Computed values

Q: What does r²SCAN give for a Ga atom (bonded to 5 O; to 6 O without the defect; 2.32 Å from the defect) at an O vacancy holding one H (charge +1; as H on metal; the missing O was bonded to 1 In and 3 Ga; nearest metals Ga at 2.0 Å, Ga at 2.3 Å, Ga at 2.4 Å, In at 2.5 Å and Ga at 3.7 Å) in amorphous InGaZnO4 (remark: not checked against measurements; a learned potential made the glass; without the cell's charged background, about 0.2 eV higher per unit of positive charge; with the core hole its sign may differ)?
A: The Ga 1s XPS binding energy shift (initial-state approximation) referenced to the mean of all Ga sites in the defect-free film is 0.29 eV and the change in the atom's initial-state Ga 1s binding energy on introducing the defect is 0.14 eV.

Task: estimate the r²SCAN result for a Ga atom (with a share of the trapped electrons; neighbours O at 1.81, 1.85 and 1.93 Å; nearest metal In at 2.67 Å; 1.91 Å from the defect) at an O vacancy (charge 0; the missing O was bonded to 3 In and 1 Ga; nearest metals In at 1.8 Å, Ga at 1.9 Å, In at 2.6 Å, In at 3.4 Å and In at 3.6 Å) in amorphous In-Ga-Zn-O (In:Ga:Zn = 2:1:1) (remark: not checked against measurements; a learned potential made the glass; with the core hole its sign may differ).
Answer: Ga 1s XPS binding energy shift (initial-state approximation) referenced to the mean of all Ga sites in the defect-free film -0.02 eV and change in the atom's initial-state Ga 1s binding energy on introducing the defect 0.20 eV

Task: estimate the r²SCAN result for a Ga atom (bonded to 4 O; 3.55 Å from the defect) at an O vacancy holding one H (charge +1; as H on metal; the missing O was bonded to 1 In and 3 Ga; nearest metals Ga at 2.0 Å, In at 2.3 Å, Ga at 2.4 Å, Ga at 2.9 Å and In at 3.6 Å) in amorphous In-Ga-O with In:Ga = 1:5 (remark: not checked against measurements; a learned potential made the glass; without the cell's charged background, about 0.2 eV higher per unit of positive charge; with the core hole its sign may differ).
Answer: Ga 1s XPS binding energy shift (initial-state approximation) referenced to the mean of all Ga sites in the defect-free film -0.11 eV and change in the atom's initial-state Ga 1s binding energy on introducing the defect -0.16 eV

Q: What does r²SCAN give for a Ga atom (bonded to 4 O; 3.69 Å from the defect) at interstitial H (charge +1; as a hydroxyl; nearest metals Zn at 2.3 Å, Zn at 2.6 Å, Zn at 2.6 Å, In at 2.7 Å and In at 2.8 Å) in amorphous In-Ga-Zn-O (In:Ga:Zn = 1:1:2) (remark: not checked against measurements; a learned potential made the glass; without the cell's charged background, about 0.2 eV higher per unit of positive charge; with the core hole its sign may differ)?
A: The Ga 1s XPS binding energy shift (initial-state approximation) referenced to the mean of all Ga sites in the defect-free film is 0.15 eV and the change in the atom's initial-state Ga 1s binding energy on introducing the defect is 0.03 eV.

Q: What does r²SCAN give for a Ga atom (bonded to 4 O; 2.48 Å from the defect) at an O vacancy holding two H (charge 0; as two H on metals; the missing O was bonded to 1 In, 1 Ga and 2 Zn; nearest metals Ga at 1.8 Å, Zn at 1.8 Å, Zn at 2.5 Å, In at 2.9 Å and Zn at 3.5 Å) in amorphous In-Ga-Zn-O (In:Ga:Zn = 1:3:6) (remark: not checked against measurements; a learned potential made the glass; includes a lasting rearrangement of the glass; with the core hole its sign may differ)?
A: The Ga 1s XPS binding energy shift (initial-state approximation) referenced to the mean of all Ga sites in the defect-free film is -0.03 eV and the change in the atom's initial-state Ga 1s binding energy on introducing the defect is -0.30 eV.

Q: What does r²SCAN give for a Ga atom (bonded to 5 O; to 4 O without the defect; 1.83 Å from the defect) at an O vacancy (charge +2; the missing O was bonded to 3 Ga; nearest metals Ga at 1.8 Å, Ga at 2.1 Å, Ga at 2.3 Å, In at 2.8 Å and Ga at 3.3 Å) in amorphous In-Ga-Zn oxide (In:Ga:Zn = 1:4:1) (remark: not checked against measurements; a learned potential made the glass; includes a lasting rearrangement of the glass; without the cell's charged background, about 0.2 eV higher per unit of positive charge; with the core hole its sign may differ)?
A: The Ga 1s XPS binding energy shift (initial-state approximation) referenced to the mean of all Ga sites in the defect-free film is 0.14 eV and the change in the atom's initial-state Ga 1s binding energy on introducing the defect is 0.18 eV.

Task: estimate the r²SCAN result for a Ga atom (bonded to 5 O; 3.76 Å from the defect) at interstitial H (charge -1; as H on metal; nearest metals Ga at 1.5 Å, Ga at 2.5 Å, In at 2.6 Å, In at 3.0 Å and In at 3.1 Å) in amorphous In-Ga-Zn oxide (In:Ga:Zn = 2:2:1) (remark: not checked against measurements; a learned potential made the glass; usually not the lowest form at this charge; includes a lasting rearrangement of the glass; without the cell's charged background, about 0.2 eV higher per unit of positive charge; with the core hole its sign may differ).
Answer: Ga 1s XPS binding energy shift (initial-state approximation) referenced to the mean of all Ga sites in the defect-free film -0.36 eV and change in the atom's initial-state Ga 1s binding energy on introducing the defect -0.06 eV

Q: What does r²SCAN give for a Ga atom (bonded to 5 O; 3.71 Å from the defect) at interstitial H (charge -1; as H on metal; nearest metals Ga at 1.5 Å, Ga at 3.0 Å, Ga at 3.1 Å, Ga at 3.1 Å and Ga at 3.2 Å) in amorphous Ga2O3 (remark: not checked against measurements; a learned potential made the glass; usually not the lowest form at this charge; without the cell's charged background, about 0.2 eV higher per unit of positive charge; with the core hole its sign may differ)?
A: The Ga 1s XPS binding energy shift (initial-state approximation) referenced to the mean of all Ga sites in the defect-free film is -0.42 eV and the change in the atom's initial-state Ga 1s binding energy on introducing the defect is -0.35 eV.

Task: estimate the r²SCAN result for a Ga atom (bonded to 4 O; 3.24 Å from the defect) at an O vacancy (charge +2; the missing O was bonded to 1 In, 1 Ga and 1 Zn; nearest metals Zn at 2.4 Å, In at 2.9 Å, Ga at 3.2 Å, Ga at 3.3 Å and Ga at 3.4 Å) in amorphous In-Ga-Zn-O (In:Ga:Zn = 1:3:2) (remark: not checked against measurements; a learned potential made the glass; without the cell's charged background, about 0.2 eV higher per unit of positive charge; with the core hole its sign may differ).
Answer: Ga 1s XPS binding energy shift (initial-state approximation) referenced to the mean of all Ga sites in the defect-free film 0.20 eV and change in the atom's initial-state Ga 1s binding energy on introducing the defect 0.50 eV

Q: What does r²SCAN give for a Ga atom (bonded to 6 O; to 5 O without the defect; 3.72 Å from the defect) at an O vacancy holding one H (charge +1; as H on metal; the missing O was bonded to 1 In and 2 Ga; nearest metals Ga at 1.7 Å, In at 2.0 Å, Ga at 2.8 Å, Ga at 2.9 Å and Ga at 3.3 Å) in amorphous In-Ga-Zn-O (In:Ga:Zn = 2:3:1) (remark: not checked against measurements; a learned potential made the glass; without the cell's charged background, about 0.2 eV higher per unit of positive charge; with the core hole its sign may differ)?
A: The Ga 1s XPS binding energy shift (initial-state approximation) referenced to the mean of all Ga sites in the defect-free film is -0.32 eV and the change in the atom's initial-state Ga 1s binding energy on introducing the defect is -0.44 eV.

Task: estimate the r²SCAN result for a Ga atom (bonded to 4 O; 2.92 Å from the defect) at interstitial H (charge -1; as a hydroxyl; nearest metals In at 2.7 Å, In at 2.8 Å, In at 2.9 Å, Ga at 2.9 Å and Zn at 3.1 Å) in amorphous In-Ga-Zn oxide (In:Ga:Zn = 3:1:1) (remark: not checked against measurements; a learned potential made the glass; it may ionize in a larger cell; metals trap two of the electrons, and in HSE06 such forms are almost never as stable as charge +1; includes a lasting rearrangement of the glass; without the cell's charged background, about 0.2 eV higher per unit of positive charge; with the core hole its sign may differ).
Answer: Ga 1s XPS binding energy shift (initial-state approximation) referenced to the mean of all Ga sites in the defect-free film 0.07 eV and change in the atom's initial-state Ga 1s binding energy on introducing the defect 0.20 eV

Task: estimate the r²SCAN result for a Ga atom (with a share of the trapped electrons; neighbours O at 1.88, 1.90 and 1.91 Å; nearest metal Ga at 2.44 Å; 1.65 Å from the defect) at an O vacancy (charge 0; the missing O was bonded to 3 Ga; nearest metals Ga at 1.5 Å, Ga at 1.6 Å, Ga at 2.2 Å, Ga at 3.4 Å and Ga at 3.7 Å) in amorphous Ga-Zn-O with Ga:Zn = 5:1 (remark: not checked against measurements; a learned potential made the glass; with the core hole its sign may differ).
Answer: Ga 1s XPS binding energy shift (initial-state approximation) referenced to the mean of all Ga sites in the defect-free film 0.07 eV and change in the atom's initial-state Ga 1s binding energy on introducing the defect 0.08 eV

Q: What does r²SCAN give for a Ga atom (bonded to 4 O; 3.94 Å from the defect) at interstitial H (charge -1; as H on metal; nearest metals Zn at 1.7 Å, Zn at 1.9 Å, Ga at 2.4 Å, Ga at 3.2 Å and Zn at 3.3 Å) in amorphous Ga-Zn oxide (Ga:Zn = 1:1) (remark: not checked against measurements; a learned potential made the glass; usually not the lowest form at this charge; without the cell's charged background, about 0.2 eV higher per unit of positive charge; with the core hole its sign may differ)?
A: The Ga 1s XPS binding energy shift (initial-state approximation) referenced to the mean of all Ga sites in the defect-free film is 0.27 eV and the change in the atom's initial-state Ga 1s binding energy on introducing the defect is 0.06 eV.

Q: What does r²SCAN give for a Ga atom (with a share of the trapped electrons; neighbours O at 1.89, 1.92 and 1.92 Å; nearest metal Zn at 2.53 Å; 1.62 Å from the defect) at an O vacancy (charge 0; the missing O was bonded to 1 In, 1 Ga and 1 Zn; nearest metals Ga at 1.6 Å, Zn at 1.7 Å, In at 2.3 Å, In at 3.0 Å and Zn at 3.1 Å) in amorphous In-Ga-Zn-O (In:Ga:Zn = 4:2:3) (remark: not checked against measurements; a learned potential made the glass; with the core hole its sign may differ)?
A: The Ga 1s XPS binding energy shift (initial-state approximation) referenced to the mean of all Ga sites in the defect-free film is 0.04 eV and the change in the atom's initial-state Ga 1s binding energy on introducing the defect is 0.16 eV.

Q: What does r²SCAN give for a Ga atom (bonded to 5 O; to 4 O without the defect; 2.48 Å from the defect) at interstitial H (charge -1; as a hydroxyl; nearest metals Ga at 2.5 Å, Ga at 2.6 Å, Zn at 2.7 Å, Zn at 2.7 Å and Zn at 3.0 Å) in amorphous In-Ga-Zn oxide (In:Ga:Zn = 2:1:2) (remark: not checked against measurements; a learned potential made the glass; it may ionize in a larger cell; metals trap two of the electrons, and in HSE06 such forms are almost never as stable as charge +1; includes a lasting rearrangement of the glass; without the cell's charged background, about 0.2 eV higher per unit of positive charge; with the core hole its sign may differ)?
A: The Ga 1s XPS binding energy shift (initial-state approximation) referenced to the mean of all Ga sites in the defect-free film is -0.33 eV and the change in the atom's initial-state Ga 1s binding energy on introducing the defect is -0.10 eV.

Q: What does r²SCAN give for a Ga atom (bonded to 4 O; 3.51 Å from the defect) at an O vacancy holding one H (charge -1; as H on metal; the missing O was bonded to 2 In and 1 Ga; nearest metals Ga at 1.7 Å, In at 2.3 Å, In at 2.4 Å, Ga at 3.1 Å and In at 3.2 Å) in amorphous In-Ga-O with In:Ga = 1:1 (remark: not checked against measurements; a learned potential made the glass; metals trap two of the electrons, and in HSE06 such forms are almost never as stable as charge +1; without the cell's charged background, about 0.2 eV higher per unit of positive charge; with the core hole its sign may differ)?
A: The Ga 1s XPS binding energy shift (initial-state approximation) referenced to the mean of all Ga sites in the defect-free film is 0.02 eV and the change in the atom's initial-state Ga 1s binding energy on introducing the defect is 0.06 eV.

Q: What does r²SCAN give for a Ga atom (bonded to 4 O; 3.71 Å from the defect) at an O vacancy (charge +2; the missing O was bonded to 2 In and 2 Zn; nearest metals In at 2.2 Å, Zn at 2.2 Å, Zn at 2.2 Å, In at 2.3 Å and Zn at 3.6 Å) in amorphous In-Ga-Zn-O (In:Ga:Zn = 5:1:6) (remark: not checked against measurements; a learned potential made the glass; includes a lasting rearrangement of the glass; without the cell's charged background, about 0.2 eV higher per unit of positive charge; with the core hole its sign may differ)?
A: The Ga 1s XPS binding energy shift (initial-state approximation) referenced to the mean of all Ga sites in the defect-free film is -0.09 eV and the change in the atom's initial-state Ga 1s binding energy on introducing the defect is 0.01 eV.

Q: What does r²SCAN give for a Ga atom (bonded to 4 O; 3.18 Å from the defect) at interstitial H (charge -1; as H on metal; nearest metals Ga at 1.6 Å, Zn at 1.8 Å, Ga at 2.9 Å, Ga at 3.2 Å and Zn at 3.2 Å) in amorphous Ga-Zn-O with Ga:Zn = 2:1 (remark: not checked against measurements; a learned potential made the glass; usually not the lowest form at this charge; includes a lasting rearrangement of the glass; without the cell's charged background, about 0.2 eV higher per unit of positive charge; with the core hole its sign may differ)?
A: The Ga 1s XPS binding energy shift (initial-state approximation) referenced to the mean of all Ga sites in the defect-free film is 0.50 eV and the change in the atom's initial-state Ga 1s binding energy on introducing the defect is -0.25 eV.

Task: estimate the r²SCAN result for a Ga atom (bonded to 4 O; 3.81 Å from the defect) at interstitial H (charge +1; as a hydroxyl; nearest metals Zn at 2.3 Å, Zn at 2.4 Å, Zn at 2.4 Å, Zn at 2.6 Å and Zn at 2.7 Å) in amorphous In-Ga-Zn-O (In:Ga:Zn = 1:1:4) (remark: not checked against measurements; a learned potential made the glass; includes a lasting rearrangement of the glass; without the cell's charged background, about 0.2 eV higher per unit of positive charge; with the core hole its sign may differ).
Answer: Ga 1s XPS binding energy shift (initial-state approximation) referenced to the mean of all Ga sites in the defect-free film 0.13 eV and change in the atom's initial-state Ga 1s binding energy on introducing the defect -0.02 eV

Task: estimate the r²SCAN result for a Ga atom (bonded to 5 O; 3.91 Å from the defect) at an O vacancy holding one H (charge +1; as H on metal; the missing O was bonded to 3 In and 1 Zn; nearest metals In at 1.9 Å, In at 2.5 Å, In at 2.5 Å, Zn at 2.6 Å and In at 3.3 Å) in amorphous In-Ga-Zn-O (In:Ga:Zn = 5:1:3) (remark: not checked against measurements; a learned potential made the glass; includes a lasting rearrangement of the glass; without the cell's charged background, about 0.2 eV higher per unit of positive charge; with the core hole its sign may differ).
Answer: Ga 1s XPS binding energy shift (initial-state approximation) referenced to the mean of all Ga sites in the defect-free film 0.08 eV and change in the atom's initial-state Ga 1s binding energy on introducing the defect 0.01 eV

Q: What does r²SCAN give for a Ga atom (neighbours O at 1.82, 1.82 and 1.88 Å; H at 1.64 Å; nearest metal Zn at 2.80 Å; 1.64 Å from the defect) at an O vacancy holding two H (charge 0; as two H on metals; the missing O was bonded to 2 Ga and 1 Zn; nearest metals Ga at 1.8 Å, Zn at 2.0 Å, Zn at 2.5 Å, Zn at 2.6 Å and Zn at 3.5 Å) in amorphous Ga-Zn-O with Ga:Zn = 1:2 (remark: not checked against measurements; a learned potential made the glass; includes a lasting rearrangement of the glass; with the core hole its sign may differ)?
A: The Ga 1s XPS binding energy shift (initial-state approximation) referenced to the mean of all Ga sites in the defect-free film is 0.05 eV and the change in the atom's initial-state Ga 1s binding energy on introducing the defect is 0.29 eV.

Task: estimate the r²SCAN result for a Ga atom (bonded to 5 O; 3.88 Å from the defect) at interstitial H (charge -1; as a hydroxyl; nearest metals Ga at 2.5 Å, Ga at 2.6 Å, Ga at 2.6 Å, In at 2.7 Å and Ga at 3.4 Å) in amorphous In-Ga-Zn-O (In:Ga:Zn = 1:2:1) (remark: not checked against measurements; a learned potential made the glass; metals trap two of the electrons, and in HSE06 such forms are almost never as stable as charge +1; includes a lasting rearrangement of the glass; without the cell's charged background, about 0.2 eV higher per unit of positive charge; with the core hole its sign may differ).
Answer: Ga 1s XPS binding energy shift (initial-state approximation) referenced to the mean of all Ga sites in the defect-free film -0.34 eV and change in the atom's initial-state Ga 1s binding energy on introducing the defect -0.08 eV

Q: What does r²SCAN give for a Ga atom (bonded to 5 O; to 6 O without the defect; 2.34 Å from the defect) at an O vacancy holding one H (charge -1; as H on metal; the missing O was bonded to 2 In and 2 Ga; nearest metals In at 2.0 Å, In at 2.3 Å, Ga at 2.3 Å, Ga at 2.3 Å and In at 2.9 Å) in amorphous In-Ga-Zn oxide (In:Ga:Zn = 3:2:1) (remark: not checked against measurements; a learned potential made the glass; it may ionize in a larger cell; metals trap two of the electrons, and in HSE06 such forms are almost never as stable as charge +1; without the cell's charged background, about 0.2 eV higher per unit of positive charge; with the core hole its sign may differ)?
A: The Ga 1s XPS binding energy shift (initial-state approximation) referenced to the mean of all Ga sites in the defect-free film is -0.25 eV and the change in the atom's initial-state Ga 1s binding energy on introducing the defect is 0.23 eV.